First-principles data

crystal, symmetry, case, theory, result
Rh4SnSi3, Pm, 119Sn Mössbauer spectrum, DFT-r2SCAN, Sn isomer shift relative to CaSnO3 or SnO2 1.69 mm/s; electric quadrupole splitting at the tin nucleus 1.17 mm/s; electric field gradient Vzz at Sn -13.0 ×10²¹ V/m²; tin electric field gradient (EFG) asymmetry parameter 0.73
CRuSc2Sn, "P4/mmm, #123", 119Sn Mössbauer spectrum, DFT-r2SCAN, Sn isomer shift relative to CaSnO3 or SnO2 1.85 mm/s; electric quadrupole splitting at the tin nucleus 1.24 mm/s; electric field gradient Vzz at Sn -15.0 ×10²¹ V/m²; tin electric field gradient (EFG) asymmetry parameter 0.00
Ga2SnSr5, "I4/mcm, #140", 119Sn Mössbauer spectrum, DFT-r2SCAN, Sn isomer shift relative to CaSnO3 or SnO2 1.87 mm/s; electric quadrupole splitting at the tin nucleus -0.03 mm/s; electric field gradient Vzz at Sn 0.33 ×10²¹ V/m²; tin electric field gradient (EFG) asymmetry parameter 0.00
Li6O7Sn2, "P-1, #2", 119Sn Mössbauer spectrum, DFT-r2SCAN, Sn isomer shift relative to CaSnO3 or SnO2 0.17 mm/s; electric quadrupole splitting at the tin nucleus -0.60 mm/s; electric field gradient Vzz at Sn 6.42 ×10²¹ V/m²; tin electric field gradient (EFG) asymmetry parameter 0.91
Cu9LaSn4, "I4/mcm, #140", 119Sn Mössbauer spectrum, DFT-r2SCAN, Sn isomer shift relative to CaSnO3 or SnO2 1.57 mm/s; electric quadrupole splitting at the tin nucleus -0.97 mm/s; electric field gradient Vzz at Sn 11.5 ×10²¹ V/m²; tin electric field gradient (EFG) asymmetry parameter 0.30
CdCl5RbSn, "C2/c, #15", 119Sn Mössbauer spectrum, r²SCAN+rVV10, Sn isomer shift relative to CaSnO3 or SnO2 4.36 mm/s; electric quadrupole splitting at the tin nucleus 0.73 mm/s; electric field gradient Vzz at Sn -8.76 ×10²¹ V/m²; tin electric field gradient (EFG) asymmetry parameter 0.06
S2SnTl2, "P2_1/c, #14", 119Sn Mössbauer spectrum, r²SCAN+rVV10, Sn isomer shift relative to CaSnO3 or SnO2 2.99 mm/s; electric quadrupole splitting at the tin nucleus 1.27 mm/s; electric field gradient Vzz at Sn -15.3 ×10²¹ V/m²; tin electric field gradient (EFG) asymmetry parameter 0.08
Y3CuAl3Sn2, P-62m, 119Sn Mössbauer spectrum, DFT-r2SCAN, Sn isomer shift relative to CaSnO3 or SnO2 1.81 mm/s; electric quadrupole splitting at the tin nucleus 1.22 mm/s; electric field gradient Vzz at Sn -14.7 ×10²¹ V/m²; tin electric field gradient (EFG) asymmetry parameter 0.00
K2SnZn, "Cmcm, #63", 119Sn Mössbauer spectrum, DFT-r2SCAN, Sn isomer shift relative to CaSnO3 or SnO2 1.98 mm/s; electric quadrupole splitting at the tin nucleus -0.17 mm/s; electric field gradient Vzz at Sn 1.75 ×10²¹ V/m²; tin electric field gradient (EFG) asymmetry parameter 0.97
In7Sn2, "P-31m, #162", 119Sn Mössbauer spectrum, DFT-r2SCAN, Sn isomer shift relative to CaSnO3 or SnO2 2.90 mm/s; electric quadrupole splitting at the tin nucleus 0.10 mm/s
CdLuSn, "I4/mmm, #139", 119Sn Mössbauer spectrum, DFT-r2SCAN, Sn isomer shift relative to CaSnO3 or SnO2 1.91 mm/s; electric quadrupole splitting at the tin nucleus -1.06 mm/s; electric field gradient Vzz at Sn 12.8 ×10²¹ V/m²; tin electric field gradient (EFG) asymmetry parameter 0.00
Ta5Ga2Sn, I4/mcm, 119Sn Mössbauer spectrum, DFT-r2SCAN, Sn isomer shift relative to CaSnO3 or SnO2 1.43 mm/s; electric quadrupole splitting at the tin nucleus -0.46 mm/s; electric field gradient Vzz at Sn 5.58 ×10²¹ V/m²; tin electric field gradient (EFG) asymmetry parameter 0.00
CdGeO5Sn, "C2/c, #15", 119Sn Mössbauer spectrum, DFT-r2SCAN, Sn isomer shift relative to CaSnO3 or SnO2 0.03 mm/s; electric quadrupole splitting at the tin nucleus 0.96 mm/s; electric field gradient Vzz at Sn -11.5 ×10²¹ V/m²; tin electric field gradient (EFG) asymmetry parameter 0.25
Ag2Ca2LaSn2, "R-3m, #166", 119Sn Mössbauer spectrum, DFT-r2SCAN, Sn isomer shift relative to CaSnO3 or SnO2 1.70 mm/s; electric quadrupole splitting at the tin nucleus 0.11 mm/s; electric field gradient Vzz at Sn -1.31 ×10²¹ V/m²; tin electric field gradient (EFG) asymmetry parameter 0.00
CeIrSn, "P-62m, #189", 119Sn Mössbauer spectrum, DFT-r2SCAN, Sn isomer shift relative to CaSnO3 or SnO2 1.70 mm/s
Ba3Ga2SnSi, Imm2, 119Sn Mössbauer spectrum, DFT-r2SCAN, Sn isomer shift relative to CaSnO3 or SnO2 1.90 mm/s; electric quadrupole splitting at the tin nucleus 0.76 mm/s; electric field gradient Vzz at Sn -8.31 ×10²¹ V/m²; tin electric field gradient (EFG) asymmetry parameter 0.80
O10P2Sn2Zn, "Fdd2, #43", 119Sn Mössbauer spectrum, DFT-r2SCAN, Sn isomer shift relative to CaSnO3 or SnO2 0.02 mm/s; electric quadrupole splitting at the tin nucleus 1.64 mm/s; electric field gradient Vzz at Sn -19.4 ×10²¹ V/m²; tin electric field gradient (EFG) asymmetry parameter 0.35
In2Mg8Sn, "C2/m, #12", 119Sn Mössbauer spectrum, DFT-r2SCAN, Sn isomer shift relative to CaSnO3 or SnO2 2.17 mm/s; electric quadrupole splitting at the tin nucleus 0.32 mm/s; electric field gradient Vzz at Sn -3.63 ×10²¹ V/m²; tin electric field gradient (EFG) asymmetry parameter 0.62
MgNiRhSn, "F-43m, #216", 119Sn Mössbauer spectrum, DFT-r2SCAN, Sn isomer shift relative to CaSnO3 or SnO2 1.24 mm/s; electric quadrupole splitting at the tin nucleus 0.00 mm/s
LiO4RhSn, "Imma, #74", 119Sn Mössbauer spectrum, DFT-r2SCAN, Sn isomer shift relative to CaSnO3 or SnO2 0.50 mm/s; electric quadrupole splitting at the tin nucleus 0.76 mm/s; electric field gradient Vzz at Sn -8.63 ×10²¹ V/m²; tin electric field gradient (EFG) asymmetry parameter 0.58
Ca4SnZn3, "R-3m, #166", 119Sn Mössbauer spectrum, DFT-r2SCAN, Sn isomer shift relative to CaSnO3 or SnO2 2.03 mm/s; electric quadrupole splitting at the tin nucleus 0.00 mm/s; electric field gradient Vzz at Sn -0.029 ×10²¹ V/m²; tin electric field gradient (EFG) asymmetry parameter 0.00
MgIn6Sn2, P-3m1, 119Sn Mössbauer spectrum, DFT-r2SCAN, Sn isomer shift relative to CaSnO3 or SnO2 2.44 mm/s; electric quadrupole splitting at the tin nucleus 0.72 mm/s; electric field gradient Vzz at Sn -8.72 ×10²¹ V/m²; tin electric field gradient (EFG) asymmetry parameter 0.00
Au2SbSn, "P4/mmm, #123", 119Sn Mössbauer spectrum, DFT-r2SCAN, Sn isomer shift relative to CaSnO3 or SnO2 2.46 mm/s; electric quadrupole splitting at the tin nucleus -0.10 mm/s; electric field gradient Vzz at Sn 1.21 ×10²¹ V/m²; tin electric field gradient (EFG) asymmetry parameter 0.00
lithium tin trichloride, "R3c, #161", 119Sn Mössbauer spectrum, r²SCAN+rVV10, Sn isomer shift relative to CaSnO3 or SnO2 3.90 mm/s; electric quadrupole splitting at the tin nucleus 1.04 mm/s; electric field gradient Vzz at Sn -12.5 ×10²¹ V/m²; tin electric field gradient (EFG) asymmetry parameter 0.00
PdPt2Sn3Y3, "P-62m, #189", 119Sn Mössbauer spectrum, DFT-r2SCAN, Sn isomer shift relative to CaSnO3 or SnO2 1.67 mm/s; electric quadrupole splitting at the tin nucleus -0.73 mm/s; electric field gradient Vzz at Sn 8.82 ×10²¹ V/m²; tin electric field gradient (EFG) asymmetry parameter 0.08
AuCa2Sn, "Amm2, #38", 119Sn Mössbauer spectrum, DFT-r2SCAN, Sn isomer shift relative to CaSnO3 or SnO2 2.03 mm/s; electric quadrupole splitting at the tin nucleus -1.61 mm/s; electric field gradient Vzz at Sn 19.1 ×10²¹ V/m²; tin electric field gradient (EFG) asymmetry parameter 0.32
AgS3SnY, "Pnma, #62", 119Sn Mössbauer spectrum, DFT-r2SCAN, Sn isomer shift relative to CaSnO3 or SnO2 3.76 mm/s; electric quadrupole splitting at the tin nucleus 0.74 mm/s; electric field gradient Vzz at Sn -8.92 ×10²¹ V/m²; tin electric field gradient (EFG) asymmetry parameter 0.03
AgSe2Sn2Te, "Cmc2_1, #36", 119Sn Mössbauer spectrum, r²SCAN+rVV10, Sn isomer shift relative to CaSnO3 or SnO2 2.97 mm/s; electric quadrupole splitting at the tin nucleus 0.47 mm/s; electric field gradient Vzz at Sn -5.45 ×10²¹ V/m²; tin electric field gradient (EFG) asymmetry parameter 0.43
Mg3PtSn, "C2/m, #12", 119Sn Mössbauer spectrum, DFT-r2SCAN, Sn isomer shift relative to CaSnO3 or SnO2 2.11 mm/s; electric quadrupole splitting at the tin nucleus 0.57 mm/s; electric field gradient Vzz at Sn -6.12 ×10²¹ V/m²; tin electric field gradient (EFG) asymmetry parameter 0.90
SnP15, P-1, 119Sn Mössbauer spectrum, r²SCAN+rVV10, Sn isomer shift relative to CaSnO3 or SnO2 3.43 mm/s; electric quadrupole splitting at the tin nucleus 0.86 mm/s; electric field gradient Vzz at Sn -10.0 ×10²¹ V/m²; tin electric field gradient (EFG) asymmetry parameter 0.46
Mg4NiSn, "Immm, #71", 119Sn Mössbauer spectrum, DFT-r2SCAN, Sn isomer shift relative to CaSnO3 or SnO2 2.02 mm/s; electric quadrupole splitting at the tin nucleus 0.51 mm/s; electric field gradient Vzz at Sn -5.35 ×10²¹ V/m²; tin electric field gradient (EFG) asymmetry parameter 0.96
Al3Ni12Sn, "P4/mmm, #123", 119Sn Mössbauer spectrum, DFT-r2SCAN, Sn isomer shift relative to CaSnO3 or SnO2 1.43 mm/s; electric quadrupole splitting at the tin nucleus -0.22 mm/s; electric field gradient Vzz at Sn 2.64 ×10²¹ V/m²; tin electric field gradient (EFG) asymmetry parameter 0.00